DFT results

crystal & symmetry & system & theory & E$_{vac}$ − E$_F$ [eV] \\
\hline
DyNiB4 & Pbam & (121) surface, no spin & r2SCAN & 3.90 \\
molybdenum tetraboride(110) surface & Immm & - & r2SCAN & 5.12 \\
rutile platinum dioxide(210) surface & - & - & r2SCAN & 6.69 \\
RuSi3B4C3 & P3m1 & (11-20) surface & r2SCAN & 4.89 \\
Ag2ZnIn7 & I4/mmm & (103) surface & r2SCAN & 3.97 \\
MgRhIn$_2$(311) surface & Fm$\bar{3}$m & - & r2SCAN & 4.01 \\
Mn3Co3Ge2P & P-62m & (10-11) surface & r2SCAN & 4.26 \\
Sc$_3$B$_3$N(0001) surface & R$\bar{3}$m & - & PBEsol & 4.49 \\
Ti$_2$B$_2$C(10$\bar{1}$4) surface & P6$_3$/mmc & - & PBEsol & 4.20 \\
CoNi$_4$(001) surface & I4/m & - & r2SCAN & 4.84 \\
FeCoPt$_2$(221) surface & P4/mmm & - & r2SCAN & 4.57 \\
DyPtAl(210) surface & Pnma & - & r2SCAN & 3.69 \\
CuAl2-type Ta$_2$Ni(100) surface & - & nonmagnetic calculation & r2SCAN & 3.67 \\
MnCo3 & Cmmm & (201) surface & r2SCAN & 4.68 \\
AuSbTe & C2/m & (11-1) surface & r2SCAN+rVV10 & 4.67 \\
CaIn$_4$Pb$_5$(115) surface & P4/mmm & - & r2SCAN & 3.80 \\